Computed values

[PBEsol ΔSCF on r2SCAN+rVV10 geometries] amorphous SiO2 bearing 4.1 OH groups per square nanometer, O atom (in a molecule with no bond to the surface; bonded to C; accepting an H bond from O) of intact adsorbed EtCOOH, surface coverage 0.69 nm⁻² (remark: its lab check passed, but had no case like this; one small patch, and a learned potential made the glass; the surface is metastable, as it has a lower form): binding energy Eb of the oxygen 1s level with respect to the vacuum level of the surface without adsorbates (calibrated to one measured line) = 537.71 eV, ΔEB(O 1s) relative to the substrate line = -0.45 eV